First-principles data

V_S–N_S vacancy–substitution complex, coplanar, in isolated monolayer 2H-WS$_{2}$ was studied in rev-vdW-DF2 (remark: not checked against measurements), where its pair binding energy (> 0 is attractive) for neutral defects equals 0.05 eV.
Within rev-vdW-DF2, Ru_W+V_Se defect complex in free-standing 2H-WSe$_{2}$ single layer (remark: not checked against measurements) is found to have a pair binding energy (> 0 is attractive) for neutral defects of 1.20 eV.
Zirconium-on-aluminum-site plus aluminum monovacancy pair in zirconium trialuminide (Al$_{3}$Zr) [Pm$\bar{3}$m] was studied in DFT (PBEsol) (remark: not checked against measurements), where its pair binding energy (> 0 is attractive) for Al vacancy and Zr on Al's site equals -0.06 eV.
Si on Ni's site paired with one Ni vacancy in Ni2Si [Pnma] was studied in RPBE (remark: not checked against measurements), where its pair binding energy (> 0 is attractive) for Ni vacancy and Si on Ni's site equals 0.25 eV.
Aluminum-on-platinum-site plus platinum monovacancy pair in Pt$_{2}$Al$_{3}$ [P$\bar{3}$m1] was studied in RPBE (remark: not checked against measurements), where its pair binding energy (> 0 is attractive) for Pt vacancy and Al on Pt's site equals 0.16 eV.
Within r2SCAN meta-GGA, aluminum-on-ruthenium-site plus ruthenium monovacancy pair in Ru$_{2}$Al$_{3}$ [I4/mmm] (remark: not checked against measurements; uses lower magnetic states in which it wasn't relaxed) is found to have a pair binding energy (> 0 is attractive) for Ru vacancy and Al on Ru's site of 0.33 eV.
the O_Se substitution with a neighbouring V_Se on the far side of free-standing 1L 2H-MoSe$_{2}$ was studied in HSE06 hybrid DFT (remark: not checked against measurements), where its pair binding energy (> 0 is attractive) for neutral defects equals 0.25 eV.
Within DFT (PBEsol), zirconium-on-aluminum-site plus aluminum monovacancy pair in Zr$_{4}$Al$_{3}$ [P6/mmm] (remark: not checked against measurements) is found to have a pair binding energy (> 0 is attractive) for Al vacancy and Zr on Al's site of 0.91 eV.
Within DFT (PBEsol), titanium-on-silicon-site plus silicon monovacancy pair in titanium monosilicide (TiSi) [Pnma] (remark: not checked against measurements) is found to have a pair binding energy (> 0 is attractive) for Si vacancy and Ti on Si's site of 0.87 eV.
V_S–P_S vacancy–substitution complex, coplanar, in isolated monolayer 2H-MoS$_{2}$ was studied in r2SCAN+rVV10 (remark: not checked against measurements), where its pair binding energy (> 0 is attractive) for neutral defects equals 0.13 eV.
Within RPBE, a Vac$_{Al}$ center in nickel monoaluminide (NiAl) [Pm$\bar{3}$m] (remark: not checked against measurements; its lowest form is Ni vacancy plus Ni on Al's site) is found to have a pair binding energy (> 0 is attractive) for Ni vacancy and Ni on Al's site of 0.08 eV.
Within RPBE, Rh divacancy in elemental rhodium (Rh) [Fm$\bar{3}$m] (remark: not checked against measurements) is found to have a pair binding energy (> 0 is attractive) for 2 × Rh vacancy of 0.04 eV.